Calculated properties

Calculations on the 12 O atoms (those within 4 Å of the defect) at interstitial H (charge -1; as H on metal; nearest metals Ga at 1.6 Å, Zn at 2.1 Å, In at 2.7 Å, Zn at 3.2 Å and Ga at 3.3 Å) in amorphous oxide with a metal composition of In:Ga:Zn = 1:3:6 with r²SCAN (remark: not checked against measurements; a learned potential made the glass; usually not the lowest form at this charge; includes a lasting rearrangement of the glass; without the cell's charged background, about 0.2 eV higher per unit of positive charge) yield a mean initial-state ΔEB(O 1s) relative to the same atoms with no defect of -0.23 eV.
Calculations on the 12 O atoms (those within 4 Å of the defect) at an O vacancy holding one H (charge +1; as H on metal; the missing O was bonded to 1 In, 1 Ga and 1 Zn; nearest metals Zn at 1.8 Å, Ga at 2.2 Å, In at 2.2 Å, Ga at 3.2 Å and Zn at 3.7 Å) in amorphous InGaZnO4 of low density (4.75 g/cm³) with r²SCAN (remark: not checked against measurements; a learned potential made the glass; without the cell's charged background, about 0.2 eV higher per unit of positive charge) yield a mean initial-state ΔEB(O 1s) relative to the same atoms with no defect of 0.20 eV.
Calculations on the 14 O atoms (those within 4 Å of the defect) at interstitial H (charge -1; as H on metal; nearest metals In at 1.8 Å, In at 1.9 Å, Ga at 2.8 Å, Ga at 3.2 Å and In at 3.5 Å) in amorphous indium-gallium oxide (3:1 In:Ga) with r²SCAN (remark: not checked against measurements; a learned potential made the glass; usually not the lowest form at this charge; without the cell's charged background, about 0.2 eV higher per unit of positive charge) yield a mean initial-state ΔEB(O 1s) relative to the same atoms with no defect of -0.13 eV.
Calculations on the 12 O atoms (those within 4 Å of the defect) at an O vacancy (charge 0; the missing O was bonded to 3 In and 1 Zn; nearest metals Zn at 1.8 Å, In at 2.1 Å, In at 2.6 Å, In at 2.7 Å and Ga at 3.1 Å) in amorphous oxide with a metal composition of In:Ga:Zn = 4:2:3 with r²SCAN (remark: not checked against measurements; a learned potential made the glass) yield a mean initial-state ΔEB(O 1s) relative to the same atoms with no defect of 0.09 eV.
Calculations on the 12 non-hydroxyl O atoms (those within 4 Å of the defect) at interstitial H (charge -1; as a hydroxyl; nearest metals Ga at 2.4 Å, Zn at 2.5 Å, Zn at 2.5 Å, Zn at 2.7 Å and Ga at 2.7 Å) in amorphous oxide with a metal composition of In:Ga:Zn = 1:3:2 with r²SCAN (remark: not checked against measurements; a learned potential made the glass; metals trap two of the electrons, and in HSE06 such forms are almost never as stable as charge +1; includes a lasting rearrangement of the glass; without the cell's charged background, about 0.2 eV higher per unit of positive charge) yield a mean initial-state ΔEB(O 1s) relative to the same atoms with no defect of -0.08 eV.
With r²SCAN, we obtain for the 11 non-hydroxyl O atoms (those within 4 Å of the defect) at interstitial H (charge +1; as a hydroxyl; nearest metals Zn at 2.3 Å, Ga at 2.4 Å, Zn at 2.9 Å, Zn at 3.0 Å and In at 3.0 Å) in amorphous oxide with a metal composition of In:Ga:Zn = 2:1:1 (remark: not checked against measurements; a learned potential made the glass; the structure isn't a minimum in HSE06; without the cell's charged background, about 0.2 eV higher per unit of positive charge) a mean initial-state ΔEB(O 1s) relative to the same atoms with no defect of 0.16 eV.
Calculations on the 12 O atoms (those within 4 Å of the defect) at an O vacancy (charge 0; the missing O was bonded to 3 In; nearest metals In at 2.0 Å, Zn at 2.2 Å, In at 2.4 Å, In at 2.5 Å and In at 2.9 Å) in amorphous oxide with a metal composition of In:Ga:Zn = 5:1:3 with r²SCAN (remark: not checked against measurements; a learned potential made the glass; the structure isn't a minimum in HSE06; it may ionize in a larger cell) yield a mean initial-state ΔEB(O 1s) relative to the same atoms with no defect of 0.04 eV.
Calculations on the 12 O atoms (those within 4 Å of the defect) at an O vacancy (charge 0; the missing O was bonded to 3 Ga; nearest metals Ga at 1.6 Å, Ga at 1.8 Å, Ga at 2.4 Å, Zn at 2.7 Å and Ga at 3.5 Å) in amorphous In-Ga-Zn oxide (In:Ga:Zn = 1:2:1) with r²SCAN (remark: not checked against measurements; a learned potential made the glass) yield a mean initial-state ΔEB(O 1s) relative to the same atoms with no defect of 0.18 eV.
Calculations on the 98 O atoms in amorphous In-Ga-Zn oxide (In:Ga:Zn = 3:1:1) (defect-free, quenched sample 4) with r²SCAN (remark: not checked against measurements; a learned potential made the glass) yield an average initial-state chemical shift in O 1s binding energy for the 18 atoms coordinated to 2 In and 1 Ga, with respect to the mean over all oxygen atoms of -0.06 eV, an average initial-state chemical shift in O 1s binding energy for the 4 atoms coordinated to 2 In and 2 Ga, with respect to the mean over all oxygen atoms of 0.30 eV, an average O 1s binding energy of the 3 atoms bound to 2 In, 1 Ga and 1 Zn relative to that of all O atoms (initial-state approximation) of 0.24 eV, an average initial-state chemical shift in O 1s binding energy for the 6 atoms coordinated to 2 In and 1 Zn, with respect to the mean over all oxygen atoms of -0.45 eV, an average initial-state chemical shift in O 1s binding energy for the 8 atoms coordinated to 2 In and 2 Zn, with respect to the mean over all oxygen atoms of -0.04 eV and a mean O 1s core-level binding-energy shift in the initial-state approximation for the 9 sites bonded to 3 In, with respect to the mean of all O sites of -0.32 eV.
Calculations on the 12 O atoms (those within 4 Å of the defect) at interstitial H (charge -1; as H on metal; nearest metals In at 1.9 Å, In at 2.0 Å, Ga at 2.6 Å, Ga at 3.1 Å and In at 3.1 Å) in amorphous oxide with a metal composition of In:Ga:Zn = 2:2:1 with r²SCAN (remark: not checked against measurements; a learned potential made the glass; usually not the lowest form at this charge; without the cell's charged background, about 0.2 eV higher per unit of positive charge) yield a mean initial-state ΔEB(O 1s) relative to the same atoms with no defect of -0.11 eV.
Calculations on the 9 non-hydroxyl O atoms (those within 4 Å of the defect) at interstitial H (charge -1; as a hydroxyl; nearest metals Zn at 2.5 Å, Zn at 2.5 Å, Zn at 2.6 Å, Ga at 2.7 Å and In at 2.8 Å) in amorphous oxide with a metal composition of In:Ga:Zn = 1:1:2 with r²SCAN (remark: not checked against measurements; a learned potential made the glass; metals trap two of the electrons, and in HSE06 such forms are almost never as stable as charge +1; includes a lasting rearrangement of the glass; without the cell's charged background, about 0.2 eV higher per unit of positive charge) yield a mean initial-state ΔEB(O 1s) relative to the same atoms with no defect of -0.24 eV.
With r²SCAN, we obtain for the 13 O atoms (those within 4 Å of the defect) at an O vacancy (charge 0; the missing O was bonded to 1 In and 2 Ga; nearest metals In at 1.7 Å, Ga at 1.8 Å, Ga at 2.5 Å, Ga at 3.3 Å and In at 3.4 Å) in amorphous indium-gallium oxide (2:1 In:Ga) (remark: not checked against measurements; a learned potential made the glass; includes a lasting rearrangement of the glass) a mean initial-state ΔEB(O 1s) relative to the same atoms with no defect of -0.02 eV.
Calculations on the 13 non-hydroxyl O atoms (those within 4 Å of the defect) at interstitial H (charge -1; as a hydroxyl; nearest metals Zn at 2.2 Å, In at 2.4 Å, Zn at 2.5 Å, In at 2.6 Å and Zn at 2.6 Å) in amorphous In-Zn oxide (In:Zn = 1:3) with r²SCAN (remark: not checked against measurements; a learned potential made the glass; it may ionize in a larger cell; metals trap two of the electrons, and in HSE06 such forms are almost never as stable as charge +1; includes a lasting rearrangement of the glass; without the cell's charged background, about 0.2 eV higher per unit of positive charge) yield a mean initial-state ΔEB(O 1s) relative to the same atoms with no defect of 0.08 eV.
Calculations on the model's 5 O atoms bonded to one Hf and one Si in the amorphous SiO2 in a stack of interface model of orthorhombic Hf₀.₅Zr₀.₅O₂(100) on a-SiO₂ with PBEsol on HSE06 geometries (remark: atoms' shifts narrowly missed their lab check; one small model of the interface; the alloy is an ordered stand-in; includes this model's interface dipole) yield a mean initial-state O 1s binding-energy shift (relative to the mean line inside the orthorhombic Hf0.5Zr0.5O2) of -0.81 eV, a lowest initial-state O 1s binding-energy shift (relative to the mean line inside the orthorhombic Hf0.5Zr0.5O2) of -1.06 eV and a highest initial-state O 1s binding-energy shift (relative to the mean line inside the orthorhombic Hf0.5Zr0.5O2) of -0.39 eV.
Calculations on the 11 non-hydroxyl O atoms (those within 4 Å of the defect) at interstitial H (charge +1; as a hydroxyl; nearest metals Ga at 2.3 Å, Ga at 2.4 Å, Ga at 2.5 Å, Ga at 2.5 Å and Ga at 3.1 Å) in amorphous gallium-zinc oxide (5:1 Ga:Zn) with r²SCAN (remark: not checked against measurements; a learned potential made the glass; without the cell's charged background, about 0.2 eV higher per unit of positive charge) yield a mean initial-state ΔEB(O 1s) relative to the same atoms with no defect of 0.03 eV.
Calculations on the 13 non-hydroxyl O atoms (those within 4 Å of the defect) at interstitial H (charge -1; as a hydroxyl; nearest metals Ga at 2.5 Å, Ga at 2.6 Å, Ga at 2.6 Å, Ga at 2.7 Å and Ga at 3.0 Å) in amorphous form of Ga₂O₃ with r²SCAN (remark: not checked against measurements; a learned potential made the glass; metals trap two of the electrons, and in HSE06 such forms are almost never as stable as charge +1; without the cell's charged background, about 0.2 eV higher per unit of positive charge) yield a mean initial-state ΔEB(O 1s) relative to the same atoms with no defect of -0.27 eV.
With r²SCAN, we obtain for the 11 O atoms (those within 4 Å of the defect) at an O vacancy (charge +2; the missing O was bonded to 2 In and 2 Zn; nearest metals Zn at 1.9 Å, In at 2.2 Å, In at 2.3 Å, Zn at 2.6 Å and Ga at 3.2 Å) in amorphous In-Ga-Zn oxide (In:Ga:Zn = 5:1:6) (remark: not checked against measurements; a learned potential made the glass; without the cell's charged background, about 0.2 eV higher per unit of positive charge) a mean initial-state ΔEB(O 1s) relative to the same atoms with no defect of 0.05 eV.
With r²SCAN, we obtain for the 13 O atoms (those within 4 Å of the defect) at an O vacancy holding one H (charge +1; as H on metal; the missing O was bonded to 2 In and 2 Zn; nearest metals In at 1.9 Å, Zn at 1.9 Å, In at 2.4 Å, Zn at 2.4 Å and Zn at 3.7 Å) in amorphous oxide with a metal composition of In:Ga:Zn = 2:1:3 (remark: not checked against measurements; a learned potential made the glass; without the cell's charged background, about 0.2 eV higher per unit of positive charge) a mean initial-state ΔEB(O 1s) relative to the same atoms with no defect of -0.03 eV.
With r²SCAN, we obtain for the 12 O atoms (those within 4 Å of the defect) at an O vacancy (charge +2; the missing O was bonded to 2 In, 1 Ga and 1 Zn; nearest metals Ga at 2.3 Å, In at 2.3 Å, In at 2.5 Å, Zn at 2.7 Å and In at 3.6 Å) in amorphous oxide with a metal composition of In:Ga:Zn = 4:1:1 (remark: not checked against measurements; a learned potential made the glass; includes a lasting rearrangement of the glass; without the cell's charged background, about 0.2 eV higher per unit of positive charge) a mean initial-state ΔEB(O 1s) relative to the same atoms with no defect of 0.16 eV.
Calculations on the 10 non-hydroxyl O atoms (those within 4 Å of the defect) at interstitial H (charge +1; as a hydroxyl; nearest metals Ga at 2.5 Å, In at 2.7 Å, Ga at 2.8 Å, In at 3.1 Å and Ga at 3.2 Å) in amorphous oxide with a metal composition of In:Ga:Zn = 1:4:1 with r²SCAN (remark: not checked against measurements; a learned potential made the glass; without the cell's charged background, about 0.2 eV higher per unit of positive charge) yield a mean initial-state ΔEB(O 1s) relative to the same atoms with no defect of 0.19 eV.
Calculations on the 12 non-hydroxyl O atoms (those within 4 Å of the defect) at interstitial H (charge -1; as a hydroxyl; nearest metals Zn at 2.3 Å, Zn at 2.3 Å, In at 2.5 Å, Zn at 2.6 Å and Zn at 2.6 Å) in amorphous indium-zinc oxide (1:5 In:Zn) with r²SCAN (remark: not checked against measurements; a learned potential made the glass; it may ionize in a larger cell; metals trap two of the electrons, and in HSE06 such forms are almost never as stable as charge +1; includes a lasting rearrangement of the glass; without the cell's charged background, about 0.2 eV higher per unit of positive charge) yield a mean initial-state ΔEB(O 1s) relative to the same atoms with no defect of -0.04 eV.
Calculations on the 13 O atoms (those within 4 Å of the defect) at an O vacancy (charge 0; the missing O was bonded to 2 In, 1 Ga and 1 Zn; nearest metals Ga at 1.5 Å, In at 1.9 Å, Zn at 2.0 Å, In at 2.6 Å and Ga at 3.0 Å) in amorphous oxide with a metal composition of In:Ga:Zn = 3:1:2 with r²SCAN (remark: not checked against measurements; a learned potential made the glass) yield a mean initial-state ΔEB(O 1s) relative to the same atoms with no defect of 0.07 eV.
Calculations on the 13 non-hydroxyl O atoms (those within 4 Å of the defect) at interstitial H (charge +1; as a hydroxyl; nearest metals In at 2.5 Å, In at 2.6 Å, In at 2.7 Å, In at 2.7 Å and In at 2.7 Å) in amorphous form of In₂O₃ with r²SCAN (remark: not checked against measurements; a learned potential made the glass; without the cell's charged background, about 0.2 eV higher per unit of positive charge) yield a mean initial-state ΔEB(O 1s) relative to the same atoms with no defect of 0.06 eV.
With PBEsol on HSE06 geometries, we obtain for the model's 20 O atoms bonded to two Si in the amorphous SiO2 on the channel's upper face in a stack of La-doped HfO₂/SiO₂ gate stack on Si(001) (remark: atoms' shifts narrowly missed their lab check; one small model of the interface) an average initial-state O 1s core-level shift relative to the mean binding energy inside the amorphous SiO₂ on the top surface of the channel of 0.00 eV, a minimum O 1s core-level binding-energy shift (initial-state approximation, referenced to the mean inside the amorphous SiO₂ layer on the upper face of the channel) of -0.22 eV and a maximum initial-state (IS) O 1s core-level binding-energy shift, with zero at the mean line inside the a-SiO₂ film on the top surface of the channel of 0.33 eV.
With r²SCAN, we obtain for the 13 non-hydroxyl O atoms (those within 4 Å of the defect) at interstitial H (charge -1; as a hydroxyl; nearest metals Zn at 2.3 Å, Zn at 2.4 Å, In at 2.5 Å, In at 2.7 Å and In at 3.3 Å) in amorphous oxide with a metal composition of In:Ga:Zn = 2:1:2 (remark: not checked against measurements; a learned potential made the glass; metals trap two of the electrons, and in HSE06 such forms are almost never as stable as charge +1; includes a lasting rearrangement of the glass; without the cell's charged background, about 0.2 eV higher per unit of positive charge) a mean initial-state ΔEB(O 1s) relative to the same atoms with no defect of -0.08 eV.
With PBEsol on HSE06 geometries, we obtain for the model's 3 O atoms bonded to two Hf in the amorphous HfO2 in a stack of HfO2 on GaAs(110) (remark: atoms' shifts narrowly missed their lab check; one small model of the interface) an average initial-state O 1s core-level shift relative to the mean binding energy inside the amorphous HfO₂ of -0.54 eV, a lowest initial-state contribution to the oxygen 1s chemical shift from the mean peak position inside the amorphous HfO₂ of -0.67 eV and a max initial-state ΔEB(O 1s) relative to the average EB inside the amorphous HfO₂ of -0.36 eV.
Calculations on the model's 2 O atoms bonded to two Ga, one Hf and one In in the amorphous InGa3Zn2O8 in a stack of non-crystalline HfO₂ layer over a non-crystalline InGa₃Zn₂O₈ underlayer with PBEsol on HSE06 geometries (remark: atoms' shifts narrowly missed their lab check; one small model of the interface) yield an average initial-state O 1s core-level shift relative to the mean binding energy inside the amorphous InGa₃Zn₂O₈ of 0.15 eV, a lowest initial-state contribution to the oxygen 1s chemical shift from the mean peak position inside the amorphous InGa₃Zn₂O₈ of -0.07 eV and a max initial-state ΔEB(O 1s) relative to the average EB inside the amorphous InGa₃Zn₂O₈ of 0.37 eV.
Calculations on the model's 7 O atoms bonded to two Hf and one Si in the amorphous HfO2 in a stack of amorphous HfO₂/amorphous SiO₂ stack sandwiched between TiN(001) electrodes with 1.7 additional oxygen atoms/nm² with PBEsol on r2SCAN geometries (remark: atoms' shifts narrowly missed their lab check; one small model of the interface; the shift's zero is unsure by a few tenths of an eV) yield an average initial-state contribution to the O 1s binding-energy shift, measured from the mean line 3 to 5.5 Å into the amorphous HfO₂ from the metal of 0.89 eV, a minimum initial-state O 1s core-level shift relative to the mean line in amorphous HfO₂ 3 to 5.5 Å from the metal of 0.66 eV and a highest O 1s binding energy shift without final-state screening, with zero at the mean line in amorphous HfO₂ at a distance of 3 to 5.5 Å from the metal of 1.18 eV.
With r²SCAN, we obtain for the 12 O atoms (those within 4 Å of the defect) at an O vacancy (charge 0; the missing O was bonded to 3 In and 1 Zn; nearest metals Zn at 1.8 Å, In at 2.0 Å, In at 2.5 Å, In at 2.7 Å and Zn at 2.8 Å) in amorphous In-Zn oxide (In:Zn = 1:1) (remark: not checked against measurements; a learned potential made the glass) a mean initial-state ΔEB(O 1s) relative to the same atoms with no defect of 0.03 eV.
Calculations on the 12 O atoms (those within 4 Å of the defect) at interstitial H (charge -1; as H on metal; nearest metals In at 1.8 Å, In at 1.8 Å, In at 3.2 Å, In at 3.3 Å and In at 3.5 Å) in amorphous In-Ga-Zn oxide (In:Ga:Zn = 10:1:1) with r²SCAN (remark: not checked against measurements; a learned potential made the glass; usually not the lowest form at this charge; includes a lasting rearrangement of the glass; without the cell's charged background, about 0.2 eV higher per unit of positive charge) yield a mean initial-state ΔEB(O 1s) relative to the same atoms with no defect of -0.25 eV.
With r²SCAN, we obtain for the 11 O atoms (those within 4 Å of the defect) at interstitial H (charge -1; as H on metal; nearest metals Zn at 1.7 Å, Zn at 1.8 Å, Zn at 2.6 Å, Zn at 3.3 Å and Zn at 3.3 Å) in amorphous gallium-zinc oxide (1:5 Ga:Zn) (remark: not checked against measurements; a learned potential made the glass; usually not the lowest form at this charge; without the cell's charged background, about 0.2 eV higher per unit of positive charge) a mean initial-state ΔEB(O 1s) relative to the same atoms with no defect of -0.06 eV.
Calculations on the 13 O atoms (those within 4 Å of the defect) at an O vacancy holding one H (charge +1; as H on metal; the missing O was bonded to 1 In and 3 Ga; nearest metals Ga at 1.8 Å, In at 2.0 Å, Ga at 2.5 Å, Ga at 2.7 Å and Ga at 3.0 Å) in amorphous indium-gallium oxide (1:1 In:Ga) with r²SCAN (remark: not checked against measurements; a learned potential made the glass; without the cell's charged background, about 0.2 eV higher per unit of positive charge) yield a mean initial-state ΔEB(O 1s) relative to the same atoms with no defect of 0.12 eV.